Q: What does r2SCAN meta-GGA give for Ca on Ga's site next to F on N's site in wurtzite GaN (P63mc) (charge -1) (remark: such values missed their lab check)?
A: The ΔE_B(N 1s) w.r.t. perfect bulk (initial-state approx., 1 atom, 3.5 Å from defect center) is -0.38 eV and the ΔE_B(N 1s) w.r.t. perfect bulk (initial-state approx., 1 atom, 3.7 Å from defect center) is -0.61 eV.